CaMg2TeO6 (R3)
functional: r2SCAN+rVV10
volume: 11.3 Å³ per atom